{"compound": "Mg₈TiSn₇N₁₆", "space_group": "R3̄m, no. 166", "method": "r2SCAN meta-GGA", "volume [Å³ per atom]": 11.0}
{"compound": "ScSnS₃", "space_group": "R3, no. 146", "method": "r²SCAN+rVV10", "volume [Å³ per atom]": 22.5}